Simulation summary

## chalcopyrite ZnGeSb2 (I-42d)
HSE06+D3 results
E_f: 0.01 eV/atom

## I3Br (P-1)
r²SCAN+rVV10 results
E_f: -0.02 eV/atom